Computed values

| compound | space group | case | method | remark | result |
|---|---|---|---|---|---|
| Ni-for-Zr substitution in amorphous Ni₅₀Zr₅₀ | - | arithmetic mean over sites | r²SCAN | a learned potential made the glass | Bader charge of Ni -0.64 e; volume of the Bader basin of Ni 15.9 Å^3; magnetic moment on Ni 0.0 μ_B; nearest-neighbor distance of Ni 2.49 angstrom |
| Rh | Fm-3m | Ni_Rh | r²SCAN | - | Bader charge on Ni 0.27 e; magnetic moment on the Ni atom 0.88 μ_B; defect relaxation volume -2.3 Å^3; minimum Ni-Rh distance 2.67 angstrom |
| bare NiAl(110) surface | - | surface Ni atom (bonded to 6 Al and 3 Ni, and to N of the adsorbate; 0.1 Å below the adsorbate-free surface's top heavy atom; one of 2 alike) beside intact adsorbed NO, 1.08 nm⁻² coverage | r2SCAN on r2SCAN+rVV10 geometries | - | ground-state partial charge on Ni from Bader analysis -1.07 e; Bader atomic charge q(Ni) in the core-hole final state, hole charge counted -0.50 e |
| one Ni atom on free-standing monolayer h-BN with a single B vacancy, at 6% biaxial tension | - | where it lands | r2SCAN+rVV10 | - | Bader charge of Ni 1.09 e; local magnetic moment on the Ni atom from Hirshfeld partitioning 0.77 μ_B; total magnetic moment 1 μ_B; minimum Ni–N distance 1.81 angstrom |
| clean (010) face of orthorhombic NiSi (Pnma, shortest axis b) | - | surface Ni atom (bonded to H and 4 Si, and to Si of the adsorbate; 0.2 Å above the adsorbate-free surface's top heavy atom) beside intact adsorbed SiH3, 0.89 nm⁻² coverage | r2SCAN on r2SCAN+rVV10 geometries | the thin slab distorts; the surface is metastable, as it has a lower form; at best metastable, as a reacted form is lower | ground-state partial charge on Ni from Bader analysis -0.39 e; Bader atomic charge q(Ni) in the core-hole final state, hole charge counted -0.01 e |
| lone Ni atom on free-standing trigonal-prismatic (1H) monolayer MoS₂ with two O replacing the stacked S pair of one column | - | where the atom settles on the sheet | r2SCAN+rVV10 | - | Bader charge of Ni 0.51 e; local magnetic moment on the Ni atom from Hirshfeld partitioning 0.00 μ_B; total magnetic moment 0 μ_B; minimum Ni–O distance 2.02 angstrom; minimum Ni–S distance 2.09 angstrom; minimum Ni–Mo distance 2.42 angstrom |
| one Ni atom on free-standing pristine monolayer 1H-TaS2 | - | where it lands | rev-vdW-DF2 | - | Bader charge of Ni 0.16 e; local magnetic moment on the Ni atom from Hirshfeld partitioning 0.00 μ_B; total magnetic moment 0 μ_B; minimum Ni–S distance 2.09 angstrom; minimum Ni–Ta distance 2.65 angstrom |
| Nb2N | P-31m | interstitial Ni | r²SCAN | - | Bader charge on Ni -1.00 e; magnetic moment on the Ni atom 0.0 μ_B; defect relaxation volume 10.1 Å^3; minimum Ni-Nb distance 2.33 angstrom; minimum Ni-N distance 2.58 angstrom |
| TaC | Fm-3m | Ni_C | r²SCAN | - | Bader charge on Ni -1.28 e; magnetic moment on the Ni atom 0.0 μ_B; defect relaxation volume 7.4 Å^3; minimum Ni-Ta distance 2.37 angstrom |
| HfN | Fm-3m | Ni hopping between interstitial positions | r²SCAN | - | QTAIM charge of Ni in the ground-state configuration -1.42 e; m_Ni, lowest-energy state 0.0 μ_B; ground-state relaxation volume 20.5 Å^3; d_min(Ni-N) in the lowest-energy configuration 1.80 angstrom; d_min(Ni-Hf) in the lowest-energy configuration 2.33 angstrom |
| one Ni atom on free-standing graphene with a Stone-Wales defect | - | where the atom settles on the sheet | r2SCAN+rVV10 | - | Bader charge of Ni 0.48 e; local magnetic moment on the Ni atom from Hirshfeld partitioning 0.00 μ_B; total magnetic moment 0 μ_B; minimum Ni–C distance 1.89 angstrom |
| WC | P-6m2 | Ni diffusing by the vacancy mechanism, substitutional on the C site, paired with V_C | r²SCAN | - | QTAIM charge of Ni in the ground-state configuration -0.89 e; m_Ni, lowest-energy state 0.0 μ_B; ground-state relaxation volume 8.4 Å^3; d_min(Ni-C) in the lowest-energy configuration 2.03 angstrom; d_min(Ni-W) in the lowest-energy configuration 2.22 angstrom |
| an extra Ni atom in amorphous SiO2 | - | charge -1, mean over cells' lowest sites | r²SCAN | a learned potential made the glass | Bader charge of Ni 0.16 e; total magnetic moment 1 μ_B |
| ZrN | Fm-3m | Ni_N | r²SCAN | - | Bader charge on Ni -1.82 e; magnetic moment on the Ni atom 0.0 μ_B; defect relaxation volume 9.9 Å^3; minimum Ni-Zr distance 2.39 angstrom |
| TiTaN₂ | I4₁/amd | Ni_Ti, chemically ordered alloy | r²SCAN | - | Bader charge on Ni 0.46 e; magnetic moment on the Ni atom 0.0 μ_B; defect relaxation volume 2.4 Å^3; minimum Ni-N distance 1.92 angstrom |
| additional nickel atom in the amorphous CaMgSi₂O₆ matrix | - | charge state 0, averaged over cells | r²SCAN | a learned potential made the glass | Ni Bader charge, initial configuration of migration 0.02 e; N↑ − N↓ in the initial state of migration 0 μ_B; distance from Ni to its nearest atom at the start of migration 1.83 angstrom; network deformation energy of the glass in the initial configuration of the diffusion hop 1.80 eV |